Simulation summary

We ran r2SCAN+SOC on orthorhombic PtCaGe$_{2}$ (Immm, no. 71) (remark: The undoped crystal's own electrons and holes change the coefficient by 10 μV/K or more up to 10²¹ per cm³ at 300 K, up to 10²¹ at 600 K and up to 10²¹ at 900 K, and the second set's often at heavier doping and lower temperature too. Those values, of which some even have their sign reversed, hang on the overlap, and on giving electrons and holes the same relaxation time. HSE06 gives these bands no gap) and found that its undoped thermopower at 300 K with ∇T along a is -2 μV K⁻¹, its undoped thermopower at 600 K with ∇T along a is -3 μV K⁻¹, its undoped thermopower at 900 K with ∇T along a is -5 μV K⁻¹, its intrinsic b-axis thermopower at 300 K is -10 μV K⁻¹, its intrinsic b-axis thermopower at 600 K is -16 μV K⁻¹ and its intrinsic b-axis thermopower at 900 K is -16 μV K⁻¹.
We ran HSE06+SOC on monoclinic niobium(IV) oxide (NbO$_{2}$) (P2$_{1}$/c, no. 14) and found that its S$_{undoped}$(600 K) is -684 μV K⁻¹ and its S$_{undoped}$(900 K) is -517 μV K⁻¹.